Formula	System	Method	Remark	Bader atomic charge Q of the attacked phosphorus centre [e]	net Bader charge on the departing O [e]	QTAIM charge of the molecule's O atom [e]	Bader charge of the transferred hydrogen [e]
PSG with a cation fraction P/(P + Si) of 1/9 (model Si32P4O74)	reaction P-O + CH3OH → P-OCH3 + H-O of one molecule with one P-O bond, at one 1.56 Å bond picked as typical, with the attacked P bonded to 4 O, and the leaving O to 1 P and 1 Si at an angle of 144° to the bond, with the molecule beside it, before it reacts	r2SCAN+rVV10	the glass is a bond-switching model	3.78	-1.60	-1.20	0.64